Calculated properties

We ran r²SCAN on tetragonal Y2Pd14B5 (I4_1/amd, #141) and found that its ε_2^inter(0.5 eV) is 88, its ε_2^inter(0.75 eV) is 53, its ε_2^inter(1 eV) is 32, its ε_2^inter(1.25 eV) is 29, its ε_2^inter(1.5 eV) is 26 and its ε_2^inter(2 eV) is 21.

When triclinic C30H26N4S4 (P-1, #2) is calculated with r2SCAN+rVV10, the m_e* is 4.90 m_0.

We ran r²SCAN on Pt2B (Fm-3m) and found that its Bader volume averaged over Pt sites is 16.3 Å^3 and its Bader volume averaged over B sites is 6.2 Å^3.

When monoclinic HfTa5C6 (C2/m, #12) is calculated with r²SCAN, the formation energy per atom is -0.77 eV atom⁻¹.

We ran r2SCAN + SOC on Cs2KPaS4 (P2/m) and found that its band gap E_g including spin-orbit coupling (r2SCAN) is 1.55 eV.

When orthorhombic SrCaAu3 (Cmcm, #63) is calculated with r²SCAN, the width of the energy range where the principal components of Re ε differ in sign is 0.00 eV and the mean imaginary part of the interband dielectric function from 800 to 2500 nm is 20.

When C-type RhP3O9 (Cc) is calculated with r²SCAN, the calculated direct gap E_g^dir is 2.39 eV.

When trigonal La3BiSe2 (P-3m1, #164) is calculated with HSE06, the calculated energy gap is 0.00 eV.

When monoclinic Ba3P3N7 (P2/c, #13) is calculated with r²SCAN, the elastic tensor component C46 is -8.9 GPa.

When rhombohedral CsBi(SO4)2 (R-3, #148) is calculated with r2SCAN shifted to the HSE06 gap, the refractive index in the long-wavelength limit is 1.70, the ε_∞ is 2.89, the refractive index n (λ = 589 nm) is 1.73, the optical birefringence (λ → ∞) is 0.012, the birefringence at 589 nm is 0.013 and the V_d is 42.

When La2NiPtSi4 (Amm2) is calculated with r²SCAN, the width of the energy range where the principal components of Re ε differ in sign is 0.00 eV and the mean imaginary part of the interband dielectric function from 800 to 2500 nm is 35.

When orthorhombic LuCuGa2 (Cmcm, #63) is calculated with r²SCAN, the density of electronic states at ε_F is 0.35 per eV per atom.

When rhombohedral RbBiZn2Br8 (R-3, #148) is calculated with r2SCAN+rVV10, the in-plane electron effective mass m*_ab is 0.62 m_0 and the electron m* (∥ c) is 6.0 m_0.

We ran r²SCAN on YCuSn2 (P4/nmm) and found that its nearest-neighbour bond length d(Cu–Sn) is 2.64 Å, its d_NN(Sn–Sn) is 3.08 Å and its nearest-neighbour bond length d(Y–Cu) is 3.12 Å.

We ran r²SCAN on orthorhombic IrInGa2 (Cmcm, #63) and found that its reflectance (λ = 450 nm) is 49 %, its reflectance (λ = 550 nm) is 48 %, its reflectance (λ = 633 nm) is 54 % and its reflectance (λ = 650 nm) is 54 %.

When orthorhombic Ba4P2O (Cmce, #64) is calculated with r2SCAN+rVV10 shifted to the HSE06 gap, the refractive index at 589 nm for light polarized along a is 3.05, the n_b(589 nm) is 3.12 and the refractive index along the c axis at 589 nm is 3.37.